Simulation summary

[GGA-PBE] Hf3NbC4 (space group R-3m): unit-cell parameter a = 3.257 Å, lattice parameter c = 31.93 Å, density = 11.49 g/cm3, ⟨d_NN⟩ = 2.294 Å, shortest interatomic distance = 2.269 Å
[GGA-PBEsol] Si3CGe2 (space group Imm2): formation energy = 0.16 eV/atom
[rev-vdW-DF2] SnGeSeTe (space group P21/m, no. 11), free-standing 2D crystal, 2 monolayers: IP = 4.82 eV
[HSE06@PBE] Sb2S3 (space group C2/m): computed bandgap energy = 1.38 eV [measured: Sb2S3 (orthorhombic, Pnma): band gap = 1.7 eV (300 K)]
[r²SCAN] KPt2Se3 (space group R-3m), neutral Se vacancy, 24-atom cell, from the pure elements: formation energy = 2.88 eV
[r2SCAN+D3(BJ)] TiMoSe4 (space group P-6m2), V substituting for Mo, 1 in 4: density of states N(E) averaged over approximately E_F ± 0.4 eV = 0.389 states/eV per atom
[r2SCAN0] ordered AlAs0.6Sb0.4 (space group Cm, no. 8): computed bandgap energy = 2.65 eV
[MACE-MPA-0 (machine-learned potential)] MnFeNi (space group P3m1, no. 156): formation energy = 0.07 eV/atom
[GGA-PBEsol] Nb2CN (space group P3m1), (11-20) surface, 6.5 Å film: specific surface energy = 1.71 J/m²
[GGA-PBE] CuInTe2 (space group I-42d), (110) surface, 6.7 Å film: ⟨d_NN⟩ = 2.611 Å, height difference between the highest and lowest nuclei in the film = 4.793 Å, shortest interatomic distance = 2.532 Å
[LDA] KNaSbNbO6 (space group F-43m, no. 216) (remark: doubtful: the cell and its end members may not have kept one structure): enthalpy of mixing ΔH_mix from the Fm-3m end members K2SbNbO6 and Na2SbNbO6 = 1.727 meV per atom
[HSE06@PBE] LiBiSeTe (100) (space group Pmn21, no. 31), thickness t = 8.9 Å: conduction band minimum below the vacuum level = 4.08 eV